Computed values

CdNi2O4 (I4_1/a, No. 88) by BLYP => density of states within about 0.4 eV of the Fermi level 0.306 states/eV per atom, spin polarisation near the Fermi level 66.97 %, largest spin moment on one atom 0.743 μB
Mo2Si8VW (I-4m2, No. 119) by SCAN (remark: doubtful: the average over energy may be far from the value at the Fermi level itself, and can even change the other way) => density of states within about 0.4 eV of the Fermi level 0.248 states/eV per atom
CP5Zr6 (C2/m, No. 12) by DFT-PBEsol => density of states within about 0.4 eV of the Fermi level 0.358 states/eV per atom
Nb3O9Pb2Sn (P-3m1, No. 164) by DFT-PBEsol => density of states within about 0.4 eV of the Fermi level 0.358 states/eV per atom, shear modulus (Hill average) 35.95 GPa, Young's modulus (Hill average) 101.6 GPa, elastic constant C11 246.5 GPa, elastic constant C12 151.9 GPa, elastic constant C13 188.0 GPa
FeNiO4Zn (Imma, No. 74), +1% biaxial strain in the (100) plane by DFT-r2SCAN => density of states within about 0.4 eV of the Fermi level 0.309 states/eV per atom, spin polarisation near the Fermi level 40.65 %, largest spin moment on one atom 3.193 μB
CHf3N5Zr3 (Cm, No. 8) by DFT-PBE => density of states within about 0.4 eV of the Fermi level 0.259 states/eV per atom
CCrNTi (Cm, No. 8) by revPBE => density of states within about 0.4 eV of the Fermi level 0.328 states/eV per atom, largest spin moment on one atom 1.782 μB
H8HfTiV4 (I-4, No. 82), at 8 GPa by DFT-r2SCAN => density of states within about 0.4 eV of the Fermi level 0.448 states/eV per atom
Ge3SiTi2 (C222, No. 21) by DFT-PBE => density of states within about 0.4 eV of the Fermi level 0.377 states/eV per atom, energy relative to the C2 order -2.881 meV/atom
Pt4SSe4Te3 (P3m1), +1.5% biaxial strain in the (0001) plane by LDA+SOC (remark: doubtful: the average over energy may be far from the value at the Fermi level itself, and can even change the other way) => density of states within about 0.4 eV of the Fermi level 0.342 states/eV per atom
spinel Co3S4, +1.6% uniaxial strain along [001] by DFT-r2SCAN => density of states within about 0.4 eV of the Fermi level 0.644 states/eV per atom, energy relative to the unstrained cell 1.415 meV/atom, uniaxial stress, positive in tension 2.127 GPa
HfO8TiW2 (Pmmm, No. 47), -1.6% biaxial strain in the (010) plane by DFT-PBE => density of states within about 0.4 eV of the Fermi level 0.574 states/eV per atom, energy relative to the unstrained cell 10.32 meV/atom, mean in-plane stress, positive in tension -9.073 GPa
FeO6OsSr2 (P4/mmm, No. 123), P4/mmm order with 33% unlike pairs by DFT (LDA) (remark: doubtful) => density of states within about 0.4 eV of the Fermi level 0.441 states/eV per atom, largest spin moment on one atom 3.063 μB
HfCo6Ge3Si3 (P-6m2), +1.5% uniaxial strain along [11-20] by RPBE => density of states within about 0.4 eV of the Fermi level 0.685 states/eV per atom
CrN3Sr3 (P6_3/m, No. 176) by DFT-r2SCAN => density of states within about 0.4 eV of the Fermi level 0.213 states/eV per atom
HgMn3Te4 (P-3m1, No. 164), spins ferromagnetic by DFT-PBE => density of states within about 0.4 eV of the Fermi level 0.610 states/eV per atom, spin polarisation near the Fermi level 0.81 %, largest spin moment on one atom 3.578 μB
NbO8TiV2 (Cmmm, No. 65) by DFT-PBEsol => density of states within about 0.4 eV of the Fermi level 0.447 states/eV per atom, spin polarisation near the Fermi level 84.68 %
IrO8Ru3 (Cmmm, No. 65) by SCAN => density of states within about 0.4 eV of the Fermi level 0.495 states/eV per atom
N6Ti3V2Zr (Pmm2, No. 25), +1.6% biaxial strain in the (001) plane by DFT-PBE => density of states within about 0.4 eV of the Fermi level 0.601 states/eV per atom
WMo2N3 (C2/m), +3% biaxial strain in the (001) plane, other dimensions held by DFT-PBEsol => density of states within about 0.4 eV of the Fermi level 0.483 states/eV per atom, energy relative to the unstrained cell 43.62 meV/atom, mean in-plane stress, positive in tension 22.26 GPa
CNTa4 (P312, No. 149) by DFT-PBEsol => density of states within about 0.4 eV of the Fermi level 0.324 states/eV per atom
ZrMoN2 (P3m1) by SCAN => density of states within about 0.4 eV of the Fermi level 0.378 states/eV per atom
Si8Ti5Zr3 (Pmm2, No. 25), at 4 GPa by DFT (LDA) => density of states within about 0.4 eV of the Fermi level 0.583 states/eV per atom
Se3Te5W4 (Pm, No. 6), +1.5% biaxial strain in the (001) plane, other dimensions held by optB88-vdW => density of states within about 0.4 eV of the Fermi level 0.276 states/eV per atom, energy relative to the unstrained cell 6.741 meV/atom, mean in-plane stress, positive in tension 2.653 GPa